Computed values

Al4Pt2Ru [R-3m], uniaxially strained by -1% along [0001] | r2SCAN | density of states within about 0.2 eV of the Fermi energy: 0.257 states/eV per atom | strain energy Es: 1.190 meV atom⁻¹ | uniaxial stress (+ tensile, − compressive): -2.549 GPa
Mg2STe4Zn3 [R3m], (11-20) in-plane biaxial strain of +0.5% | r2SCAN | strain energy Es: 0.404 meV atom⁻¹ | avg. in-plane stress (+ = tension): 0.454 GPa
AsGa4P3 [Pmm2] | GFN1-xTB (tight binding) | volume: 22.8 Å3/atom
Ag8Ga [I4/mmm] | HSE06 | volume: 17.5 Å3/atom
CrF6Zn [R-3] | PBEsol (remark: doubtful) | volume: 12.2 Å3/atom
LiAuO2 [Cmcm] | vdW-DF2 | volume: 13.7 Å3/atom
Cs2MgPbSe4 [I-42m] | SevenNet-l3i5 (machine-learned potential) | volume: 36.7 Å3/atom
AgCl4K3 [Cmmm], cell parameters taken from K3NaCl4 | r2SCAN | static dielectric constant ε0: 10.8
Au2Ag8InSb [C2/m], at 5 GPa | HSE06 | volume: 17.7 Å3/atom
BaRbSb [F-43m] | PBEsol | enthalpy of formation: -0.71 eV/atom
H2IK [Pmmn] | RPA@r2SCAN | enthalpy of formation: -0.88 eV/atom
AsSc2Se [P63/mmc] | r2SCAN | electron-phonon resistivity at 300 K: 26.6 μΩ cm
AlGaIn2S4 [Cm] | PBEsol | average electron effective mass: 0.27 m0
AgAlS4Sn [I-4] | SevenNet-l3i5 (machine-learned potential) (remark: without LO-TO splitting) | highest Γ-point phonon frequency: 419 cm-1
Mg2LaAg [F-43m] | MS0 | enthalpy of formation: -0.24 eV/atom
rhombohedral BaTiO3 [R3m], +0.8% biaxial strain in the (11-20) plane | PBEsol | strain energy Es: 1.342 meV atom⁻¹ | avg. in-plane stress (+ = tension): 2.062 GPa
PSe4Y [P-1], at a pressure of 1.5 GPa | MACE-MPA-0+D3(BJ) (machine-learned potential) (remark: without LO-TO splitting) | highest Γ-point phonon frequency: 431 cm-1
PbV3 [Pm-3n], cell parameters taken from V3Pt | HISS (remark: without LO-TO splitting) | highest Γ-point phonon frequency: 342 cm-1
Lu2PtRu3 [R-3m] | vdW-DF | density of states within about 0.2 eV of the Fermi energy: 0.726 states/eV per atom
Li3NbTe4 [P-43m] | r2SCAN | volume: 36.5 Å3/atom
MoGeO2 [C2/m] | LDA (remark: without LO-TO splitting) | highest Γ-point phonon frequency: 622 cm-1
CdSeSnTe3Tl2 [Cm] | PET-MAD-S 1.6 (machine-learned potential) | shear modulus (VRH average): 10.75 GPa | isotropic Young's modulus in the Voigt–Reuss–Hill (VRH) scheme: 28.79 GPa | VRH Poisson's ratio: 0.339 | isotropic aggregate VP: 2.452 km/s | vt (polycrystal): 1.209 km/s | elastic-constant Debye temperature TD: 128.5 K
InGaZnO4 [R3m], +1% biaxial strain in the (0001) plane | r2SCAN | strain component in the direction normal to (0001): -0.971 %
TiCr2 [Fd-3m], +1.12% shear strain between [001] and [110] | r2SCAN | minimum optical phonon frequency ω_min at the Γ point (imaginary modes negative): 235.7 cm-1